First-principles data

| Formula | Case | Theory | Remark | Initial-state O 1s core-level shift (CLS) from the mean O binding energy in the defect-free film [eV] | O 1s binding energy shift without final-state effects, relative to the same atom in the absence of the defect [eV] |
|---|---|---|---|---|---|
| glassy InGaZnO4 | O atom (bonded to 1 In, 1 Ga and 1 Zn; 3.09 Å from the defect) at interstitial H (charge +1; as a hydroxyl; nearest metals In at 2.4 Å, In at 2.7 Å, Zn at 2.8 Å, Ga at 2.8 Å and In at 2.9 Å) | r2SCAN | not checked against measurements; a learned potential made the glass; without the cell's charged background, about 0.2 eV higher per unit of positive charge; with the core hole its sign may differ | 0.37 | -0.02 |